trigonal AlHBrI [P-3m1, #164] | LDA | electronic DOS in a window of about ±0.2 eV centered on the Fermi energy 0.228 states/eV per atom
monoclinic Cu2Cd3Ca2 [C2/m, #12], +1.6% biaxial strain in the (001) plane | r²SCAN | electronic DOS in a window of about ±0.2 eV centered on the Fermi energy 0.452 states/eV per atom | elastic strain energy 2.361 meV per atom | average in-plane stress (tensile positive) 1.091 GPa
HfTe2 [P63mc] | r²SCAN | electronic DOS in a window of about ±0.2 eV centered on the Fermi energy 0.187 states/eV per atom
Mn2Ni3Au3 [Pmmm] | SOGGA11 | electronic DOS in a window of about ±0.2 eV centered on the Fermi energy 0.371 states/eV per atom | maximum local spin moment 3.755 μB
hexagonal V3Se4Te2 [P-6m2, #187] | mTASK | electronic DOS in a window of about ±0.2 eV centered on the Fermi energy 0.195 states/eV per atom | spin polarisation in the vicinity of the Fermi level 32.37 % | maximum local spin moment 1.676 μB
rhombohedral Ge6Si3C [R3m, #160] | AM05 | electronic DOS in a window of about ±0.2 eV centered on the Fermi energy 0.057 states/eV per atom
tetragonal CuIr6Fe [P4/mmm, #123], -1.2% uniaxial strain along [110] | rVV10 | electronic DOS in a window of about ±0.2 eV centered on the Fermi energy 1.407 states/eV per atom | spin polarisation in the vicinity of the Fermi level 17.50 % | maximum local spin moment 2.444 μB | elastic strain energy 2.373 meV per atom | σ (uniaxial, tension positive) -4.478 GPa
orthorhombic FeMnGe [Pmmn, #59], at 4 GPa | LDA | electronic DOS in a window of about ±0.2 eV centered on the Fermi energy 0.702 states/eV per atom | spin polarisation in the vicinity of the Fermi level -33.63 % | maximum local spin moment 2.626 μB
tetragonal AlAuAg2 [P4/mmm, #123] | SCAN | electronic DOS in a window of about ±0.2 eV centered on the Fermi energy 0.304 states/eV per atom | average v_F 9.251 10⁵ m/s
RuCo2Pt4Ni [P2/m] | PBEsol | electronic DOS in a window of about ±0.2 eV centered on the Fermi energy 1.256 states/eV per atom | spin polarisation in the vicinity of the Fermi level -37.61 % | maximum local spin moment 1.907 μB
tetragonal RuCaBa2Se6 [I4/m, #87] | SOGGA | electronic DOS in a window of about ±0.2 eV centered on the Fermi energy 0.699 states/eV per atom | spin polarisation in the vicinity of the Fermi level -13.51 % | maximum local spin moment 0.178 μB
trigonal Sn3S4Te2 [P3m1, #156], -1% biaxial strain in the (0001) plane | SCAN+rVV10 | electronic DOS in a window of about ±0.2 eV centered on the Fermi energy 0.284 states/eV per atom | elastic strain energy 1.488 meV per atom | average in-plane stress (tensile positive) -1.004 GPa